Simulation summary

Compound  Symmetry  Case  Functional  Result
orthorhombic magnesium lanthanum lutetium oxide MgLaLuO4  No. 39  under 6 GPa  AM05  effective mass of electrons 1.19 m_0
Li3Sc3Pd2PtSi3  Imm2  -  LDA  theoretical lowest direct bandgap 0.912 eV